First-principles data

4H-SiC (P63mc), interstitial Rh, in its lowest form at each charge by HSE06 (remark: not checked against measurements) -> relaxation volume in charge state -1 with the Fermi level at the valence band maximum 16.7 Å³, defect relaxation volume in charge state -1 at EF = E_CBM 16.3 Å³, strain derivative of the defect formation energy, dE_f/dε, for biaxial tension in the (001) plane, q = -1, EF at the VBM -399 meV/%, first derivative of the defect formation energy with respect to tensile strain, [100] uniaxial stress, q = -1, Fermi level pinned at the top of the valence band -158 meV/%
wurtzite GaN (P63mc), N on Ga's site, in its lowest form at each charge by r²SCAN (remark: not checked against measurements) -> relaxation volume in charge state +1 with the Fermi level at the valence band maximum -7.0 Å³, defect relaxation volume in charge state +1 at EF = E_CBM -1.3 Å³, strain derivative of the defect formation energy, dE_f/dε, for biaxial tension in the (001) plane, q = +1, EF at the VBM 278 meV/%, first derivative of the defect formation energy with respect to tensile strain, [100] uniaxial stress, q = +1, Fermi level pinned at the top of the valence band 94 meV/%
monoclinic ZrO2 (P21/c), S on O's site next to a vacancy of O, in the lowest form on its migration path by r²SCAN (remark: a rival form or path lies close; not checked against measurements) -> relaxation volume in charge state +2 with the Fermi level at the valence band maximum 9.4 Å³, defect relaxation volume in charge state +2 at EF = E_CBM 9.7 Å³
c-Si, Si self-interstitial, in its lowest form at each charge by HSE06 -> relaxation volume in charge state 0 12.5 Å³, minimum dE_f/dε over defect orientations for biaxial tensile strain in the (001) plane, charge state 0 -125 meV/%, upper bound over defect orientations of the formation energy change per unit tensile biaxial strain in the (001) plane, defect charge 0 -81 meV/%, lowest slope of formation energy vs. tensile strain among defect orientations, uniaxial stress along [110], charge 0 -117 meV/%, highest slope of formation energy vs. tensile strain among defect orientations, uniaxial stress along [110], charge 0 0 meV/%
wurtzite AlN, N–H complex (N(i)–H(i)), in its lowest form at each charge by HSE06 (remark: not checked against measurements) -> relaxation volume in charge state 0 11.9 Å³, biaxial strain coefficient of the formation energy, (001) plane, tensile strain positive, charge state q = 0 -173 meV/%, lowest slope of formation energy vs. tensile strain among defect orientations, uniaxial stress along [100], charge 0 -87 meV/%, highest slope of formation energy vs. tensile strain among defect orientations, uniaxial stress along [100], charge 0 -17 meV/%
Rh1 Si1 (P2_13, no. 198), off-center O_Si by r²SCAN -> point-defect relaxation volume from a 216-site supercell calculation 5.2 Å³, nearest defect atom–Si distance 1.66 Å, displacement of the O defect atom from its site center 1.42 Å, Q_Bader(O), defect atom -1.34 e
InGaZnO4 (P2/m), Li on Zn's site next to Si on Ga's site, with its cations ordered, in its lowest form at each charge by DD-r²SCAN (remark: not checked against measurements) -> relaxation volume in charge state +1 with the Fermi level at the valence band maximum -1.1 Å³, defect relaxation volume in charge state +1 at EF = E_CBM 2.6 Å³
C (Fd-3m), Na on C's site, in its lowest form at each charge by r²SCAN (remark: the spin is unsure) -> relaxation volume in charge state +1 with the Fermi level at the valence band maximum 10.6 Å³, defect relaxation volume in charge state +1 at EF = E_CBM 11.4 Å³, strain derivative of the defect formation energy, dE_f/dε, for biaxial tension in the (001) plane, q = +1, EF at the VBM -533 meV/%, first derivative of the defect formation energy with respect to tensile strain, [110] uniaxial stress, q = +1, Fermi level pinned at the top of the valence band -263 meV/%
wurtzite BeO (P6_3mc, no. 186), B-on-Be substitution, in its lowest form at each charge by HSE06 (remark: not checked against measurements) -> relaxation volume in charge state -1 with the Fermi level at the valence band maximum 5.5 Å³, defect relaxation volume in charge state -1 at EF = E_CBM -2.5 Å³, strain derivative of the defect formation energy, dE_f/dε, for biaxial tension in the (001) plane, q = -1, EF at the VBM -195 meV/%, minimum ∂E_form/∂ε over orientations, uniaxial tension along [100] with lateral relaxation, charge state -1, Fermi level at Ev -107 meV/%, upper limit over orientations of the formation energy vs. tensile strain slope, uniaxial stress along [100], charge -1, Fermi energy at the valence band edge -5 meV/%
hcp Ru (P6_3/mmc, no. 194), Ga–vacancy pair (v(Ru)–Ga(Ru)), in the lowest form on its migration path by r²SCAN (remark: a rival form or path lies close; the same calculation in PBEsol missed its lab check) -> defect relaxation volume -3.2 Å³
fluorite-type CoSi2, H interstitial, in the lowest form on its migration path by PBEsol (remark: not checked against measurements) -> defect relaxation volume 2.4 Å³
rock salt TiN, vanadium-on-Ti substitution by PBEsol (remark: not checked against measurements) -> defect relaxation volume -1.7 Å³, local magnetic moment on the solute atom 0.0 μ_B, difference in total spin moment between the defective and perfect supercells, M(defect) − M(perfect) 0.0 μ_B, strain derivative of the formation energy under tensile biaxial strain in the (001) plane 51 meV/%, dE_f/dε (uniaxial stress ∥ [100], tensile ε > 0) 21 meV/%